Computed values

L10 NiFe, (110) surface, 7.0 Å film / GGA-PBEsol / mean NN distance 2.431 Å / slab thickness d between the centres of the outermost atoms 5.205 Å / smallest interatomic separation 2.423 Å
Li<sub>2</sub>LuIn (Fm-3m), (110) surface, 9.6 Å film / GGA-PBE / mean NN distance 2.909 Å / slab thickness d between the centres of the outermost atoms 9.032 Å / smallest interatomic separation 2.817 Å
β-LiPb (Pm-3m), (110) surface, 9.9 Å film / GGA-PBEsol / mean NN distance 3.019 Å / slab thickness d between the centres of the outermost atoms 7.724 Å / smallest interatomic separation 2.986 Å
CaAlSi, (11-20) thin film, about 10 Å thick (on the ordered crystal's own axes), with Cd for the outermost Ca / GGA-PBEsol / mean NN distance 2.632 Å / distance between the outermost atomic planes 8.714 Å / nearest-neighbour distance from a substitution site to the rest of the slab 2.683 Å
α-gallium germanium telluride, ultrathin sheet, 1 layer / PBE+D3(BJ) / mean NN distance 2.522 Å / distance between the outermost atomic planes 8.255 Å / length of lattice vector a 4.071 Å
ScNbCo2Sb2 (R3m), (11-20) surface, 4.2 Å film / LDA / mean NN distance 2.340 Å / slab thickness d between the centres of the outermost atoms 2.599 Å / smallest interatomic separation 2.201 Å
RuNiGeSi (P21), (100) surface, 4.7 Å film / r²SCAN / mean NN distance 2.386 Å / slab thickness d between the centres of the outermost atoms 3.161 Å / smallest interatomic separation 2.365 Å
2H-tantalum disulphide, ultrathin sheet, 3 layers / PBE+D3(BJ) / mean NN distance 2.467 Å / distance between the outermost atomic planes 14.89 Å / average spacing between adjacent layers 5.877 Å